Computed values

[DFT (PBEsol)] Ni3AlCo2TaTi (Pmm2, no. 25) (remark: doubtful: the cell and its end members may not have kept one structure): energy of mixing ΔE_mix (reference states: TiTaCo2Al4 and TiTaCo2Ni4, both in space group Pmm2) = -63.27 meV per atom